DFT results

Crystal & Space group & System & Theory & Calculated electronic band gap [eV] \\
\hline
InAl4As3Sb2 & Imm2 & (100) surface, 8.4 Å film & HSE12s & 1.27 \\